[r2SCAN meta-GGA] 4H-SiC (P63mc) with Be on 2.78% of the C sites (1.3×10²¹ cm⁻³), periodic array of neutral dopants, site beside 4 Si (quasi-cubic), at the undoped r2SCAN lattice, site symmetry 3m, no spin-orbit coupling (remark: not checked against measurements; another form is close in energy, and other methods may prefer it; the valence band edge is ill-defined): calculated average energy above EV of the second-lowest minority-spin defect band in the gap = 1.22 eV, calculated onset of the second-lowest minority-spin impurity band within the bandgap above E_VBM = 0.89 eV, calculated E_top of the second-lowest minority-spin gap impurity band, referenced to EV = 1.91 eV, electron occupancy of the next-to-lowest minority-spin impurity band in the gap = 9 %, Be share of the second-lowest minority-spin impurity band in the gap = 25 %, projected weight on the beryllium dopant's neighbours of the second-lowest minority-spin impurity band in the band gap = 35 %